Calculated properties

At the r²SCAN+rVV10 level, Bi1 Br3 (C2/m) ((001) in-plane biaxial strain of -0.5%) shows a lattice constant a of 7.097 Å, a lattice constant b of 12.29 Å, a lattice constant c of 6.839 Å, a density of 5.319 g/cm³, a mean distance to the nearest neighbour of 2.871 Å and a shortest distance from Bi to its first shell of neighbours of 2.870 Å. Experimentally, unstrained Bi1 Br3 (P21/c) has a density of 5720 kg/m³, or 5.72 g/cm³ (298 K). According to r2SCAN meta-GGA, Au6 Nb2 Ta1 (R-3m) (P = 4 GPa) has a lattice constant a of 8.011 Å, a lattice constant c of 8.187 Å, a density of 16.95 g/cm³, a mean distance to the nearest neighbour of 2.685 Å, a shortest distance from Au to its first shell of neighbours of 2.668 Å and a longest distance from Au to its first shell of neighbours of 3.003 Å.